DFT results

TiCuGeSi (P4/nmm, #129) by r2SCAN meta-GGA → average Bader charge of Ti 1.32 e, average Bader charge of Cu -0.14 e, average Bader charge of Ge -0.66 e, average Bader charge of Si -0.52 e
C8H11BO4 (P-1, #2) by r2SCAN+rVV10 → average Bader charge of C 0.15 e, average Bader charge of H 0.16 e, average Bader charge of B 2.30 e, average Bader charge of O -1.31 e
silver(II) triflate (P-1, #2) by r2SCAN+rVV10 → average Bader charge of Ag 1.20 e, average Bader charge of C 1.91 e, average Bader charge of S 3.42 e, average Bader charge of O -1.32 e, average Bader charge of F -0.66 e
FeCo2 (C2/m) by r2SCAN meta-GGA → average Bader charge of Fe 0.22 e, average Bader charge of Co -0.11 e
Nd3Ir4Sn13 (Pm-3n) by r2SCAN meta-GGA → average Bader charge of Nd 1.54 e, average Bader charge of Ir -1.40 e, average Bader charge of Sn 0.08 e
K2Zr2O5 (Pnna, #52) by r2SCAN meta-GGA → average Bader charge of K 0.84 e, average Bader charge of Zr 2.62 e, average Bader charge of O -1.39 e
FeAs2O6 (C2/m, #12) by r2SCAN+U → average Bader charge of Fe 1.58 e, average Bader charge of As 2.89 e, average Bader charge of O -1.23 e
Mg2RhAl6 (P-3m1) by r2SCAN meta-GGA → average Bader charge of Mg 1.58 e, average Bader charge of Rh -4.25 e, average Bader charge of Al 0.18 e